Computed values

When the Cd_{In} defect in InCu2TlCl6 (space group R-3, No. 148) (on 1 of 4 sublattice sites) is calculated with hybrid DFT (HSE06) (remark: doubtful: the run may have ended in a false, metastable or unconverged electronic or spin state), the calculated widest gap in the density of states around E_F is 2.599 eV, the calculated electronic gap between occupied and empty levels is 0.000 eV and the maximum local spin moment is 0.123 μB. We ran optB88-vdW on AuTi6As2 (space group P31m, No. 157) and found that its mean density of states in a window of roughly ±0.4 eV centred on E_F is 0.828 states/eV per atom.